Computed values

4H-CSi, (V_Si + O_C) complex, hk configuration, C(h) and Si(k) sites, total magnetic moment 1 μ_B for q = +1 and 2 μ_B for q = 0
functional: DFT-r2SCAN
remark: may be a broken-symmetry spin state; such values missed their lab check
PL band width W(0 K) for electron capture by the +1 state: 0.33 eV

AsNb (I41md, no. 109), suspended 1.02 nm diameter [100]-oriented nanowire, Nb8As8 per period, 16 atoms in total
functional: RPBE on rescaled r2SCAN geometries
remark: this method missed its lab check on elements' work functions; partly reconstructed from the ideal cut
WF: 4.07 eV

F_O in amorphous In-Ga-Zn-O (In:Ga:Zn = 2:3:1), O site with bonds of 1.91 Å to Ga, 1.95 and 1.98 Å to Zn and 2.20 Å to In before substitution
functional: HISS
remark: a learned potential made the glass; not checked against measurements; one site in one model; a lower form of another sort isn't counted
ΔE for filling V_O with ½F2 (q = 0 → +1, EF = E_CBM, negative if favorable): -3.03 eV
ΔE for filling V_O with ½F2 (q = +2 → +1, EF = E_CBM, negative if favorable): -5.17 eV

α-quartz SiO2 (P3221), vacancy of Si next to interstitial H, charge +1, spin 1, about C1 symmetry, nucleus: Si with 4 O at 1.61 to 1.62 Å, 3.29 Å from the atom with the most spin
functional: DFT-HSE06
remark: the isotropic part lacks core polarization
isotropic part of the ²⁹Si hyperfine tensor: 0.04 MHz
anisotropic ²⁹Si hyperfine constant b (A∥ = a + 2b): -0.31 MHz

SiF* on W(110), slab area 1.14 × 10⁻¹⁴ cm² per cell
functional: r2SCAN+rVV10//rev-vdW-DF2
integral formation energy per adsorbate at 0.9 nm⁻² coverage, vs. HF(g), SiH4(g) and H2(g): -3.06 eV
integral formation energy per adsorbate at 2.6 nm⁻² coverage, vs. HF(g), SiH4(g) and H2(g): -3.07 eV
integral formation energy per adsorbate at 5.3 nm⁻² coverage, vs. HF(g), SiH4(g) and H2(g): -3.03 eV
integral formation energy per adsorbate at 7.9 nm⁻² coverage, vs. HF(g), SiH4(g) and H2(g): -2.97 eV
integral formation energy per adsorbate at 8.8 nm⁻² coverage, vs. HF(g), SiH4(g) and H2(g): -2.91 eV
integral formation energy per adsorbate at 10.5 nm⁻² coverage, vs. HF(g), SiH4(g) and H2(g): -2.80 eV

Al (Fm-3m, no. 225), glide on (001) with slip vector 1/2[110]
functional: LDA on r2SCAN geometries
remark: not checked against measurements
unstable stacking energy, atoms relaxed only perpendicular to the fault plane: 375 mJ/m²

interstitial H in the Mo(110) subsurface, 1.8 H/nm², most stable site at a depth of 2.15–4.3 Å
functional: r2SCAN+rVV10 on rescaled rev-vdW-DF2 geometries
remark: the same calculation in rev-vdW-DF2 missed its lab check on pure metals
H solution energy relative to half a gas-phase H2 molecule (negative if exothermic): 0.58 eV
energy with respect to surface-adsorbed H: 1.39 eV

Sc5Si3 (P63/mcm, no. 193), geometry optimized at the r²SCAN level
functional: HSE06 + Boltzmann transport with a constant relaxation time
remark: the same calculation in r2SCAN missed its lab check on Hall coefficients for a constant mean free path
ordinary low-field Hall coefficient RH for B ∥ a at 295 K (negative for electrons): -3.59 ×10⁻¹⁰ m³/C
ordinary weak-field Hall coefficient at 295 K with the field along the c axis (negative for electron-like carriers): -4.77 ×10⁻¹⁰ m³/C
orientation-averaged normal Hall coefficient at 295 K (low field, negative for n-type conduction): -3.98 ×10⁻¹⁰ m³/C

an N vacancy near the interface of Si3N4 on the polar faces of Al0.25Ga0.75N, 1.2 Å into the amorphous Si3N4 from interface 1, the metal face, (0001), of Al0.25Ga0.75N against Si3N4, total charge +2, reaction: H in the N vacancy → the vacancy + H on a nearby anion
functional: DFT-r2SCAN
remark: one path at one site in one model; a higher saddle may be missing; more than one step, with one saddle converged; the products have a lower arrangement; only H's modes are counted, with one too many at the saddle; not checked against measurements
ZPE correction to the forward barrier (H): 0.069 eV
zero-point energy of the transition state minus that of the reactant state, with deuterium: 0.049 eV
zero-point contribution to the barrier of the back reaction with hydrogen: -0.026 eV
zero-point shift of the backward barrier, ²H: -0.019 eV
change in reaction energy due to zero-point energy, for hydrogen: 0.095 eV
ZPE correction to ΔE_rxn with D in place of H: 0.067 eV

amorphous InGaZnO4 quenched at 3 K/ps, O atom (neighbours Ga at 1.84 Å (which has 4 O), Ga at 1.91 Å (5 O), Zn at 2.09 Å (4 O), In at 2.65 Å (6 O); 2.54 Å from the defect) at interstitial H (charge -1; as H on metal; nearest metals Zn at 1.8 Å, Zn at 2.0 Å, Ga at 2.0 Å, Ga at 2.8 Å and Zn at 3.1 Å)
functional: DFT-r2SCAN
remark: not checked against measurements; a learned potential made the glass; usually not the lowest form at this charge; without the cell's charged background, about 0.2 eV higher per unit of positive charge; with the core hole its sign may differ
ΔEB(O 1s, initial state) with respect to the pristine-film O average: -0.55 eV
initial-state chemical shift of the O 1s XPS binding energy from the same atom's defect-free value: -0.59 eV

CO adsorbed on Si(100)-(2×1), with one OH and one H on each dimer, and every OH on the same side of the row, coverage 0.85 per nm², intact
functional: RPA@PBEsol//r2SCAN+rVV10
remark: not checked against measurements; at best metastable, as a reacted form is lower in r2SCAN+rVV10
adsorbate binding energy Eb (more negative = stronger binding): -0.13 eV

gas-phase electron-impact dissociative ionization C2F3Cl + e⁻ → F⁺ + CFClCF + 2e⁻, parent molecule: chlorotrifluoroethylene
functional: PBE0-D3(BJ)//ωB97X-D3(BJ)
thermodynamic energy threshold E_thr at 0 K: 22.77 eV

a free-standing (001) film of 6 cation layers cut from tetragonal (P42/nmc) Hf0.5Zr0.5O2, indexed on a 3.6 × 3.6 × 5.2 Å cell, Hf and Zr in alternate planes, at +1.5% biaxial strain, bare, held to its symmetry
functional: HSE06 on r2SCAN+rVV10 geometries
remark: this method missed its lab check; keeps its phase only while its symmetry is held; the k-mesh can miss a band edge
E_vac − E_VBM(bulk) averaged over both surfaces: 8.75 eV

RuO2 adsorbed on Ru(0001) precovered with 15.7 Si per nm², 1.02 nm² cell
functional: rev-vdW-DF2
remark: the layer is metastable
shortest adsorbate-to-substrate Ru–Si bond distance: 2.24 Å
shortest adsorbate-to-substrate O–Si bond distance: 1.62 Å
largest Ru-O bond length inside the adsorbate: 2.12 Å

rutile TiO2 with 1 La for Ti and 1 F for O in 8 formula units, lowest arrangement found, stress-free, space group P1
functional: r2SCAN+rVV10
remark: not checked against measurements; the rutile cell is partly reconstructed
relative contribution of O orbitals to the VB edge: 0.96
fraction of Ti character at the bottom of the conduction band: 0.93
fraction of O character at the bottom of the conduction band: 0.06

BaLi2Mg2Si2 (R-3m, no. 166), geometry optimized at the r²SCAN level
functional: PBEsol + Boltzmann transport with a constant mean free path
remark: the same calculation in r2SCAN missed its lab check; it has a gap, or nearly one, in some functional, so may be no metal
nH(295 K) from the magnitude of the mean Hall coefficient: 0.466 ×10²² cm⁻³
Hall mobility at 295 K normalized to a 1 nm mean free path: 1.48 cm²/Vs